First-principles data

| crystal | system | functional | remark | result |
|---|---|---|---|---|
| an O vacancy with 2 Y in place of 2 Hf beside it near the interface of monoclinic HfO2(001) on amorphous SiO2 | 0.2 Å into the monoclinic HfO2 from interface 1 | DFT (r2SCAN) | one site in one model; a metastable level in HSE06; the defect moves or rebonds away from this site; involves a charge at which the stack's own anions bond to each other; the same calculation in HSE06 missed its lab check | +2/+1 transition energy with respect to the valence-band top of monoclinic HfO$_{2}$ 0.74 eV |
| glassy Al$_{3}$O$_{3}$N | reaction Al-O + HCl → Al-Cl + H-O of one molecule with one Al-O bond, attack on Al bonded to 4 O and 1 N, at one 1.95 Å bond chosen for a low-energy TS, the leaving O linking 3 Al with angles of 109° and 138° to that bond | r2SCAN+rVV10 | this method missed its lab check on reaction energies; a learned potential made the glass; other bonds change too; the search is unsure in glasses with a metal; the molecule falls apart with no barrier | energy of reaction from the separated gas molecule and glass, negative when energetically favored 0.67 eV |